First-principles data

Formula & System & Method & Remark & Oxygen 1s core-electron binding energy minus its value at the same site in the defect-free lattice [eV] & O 1s binding energy minus its site-averaged value in the defect-free lattice [eV] \\
\hline
hexagonal lanthanum oxide & Bi_La, charge -2, atom: O with 3 La at 2.26 to 2.34 Å, 3.4 Å from the defect & HSE06 ΔSCF on r2SCAN geometries & such values missed their lab check; metastable, as the same atoms form a lower defect & -0.72 & -0.58 \\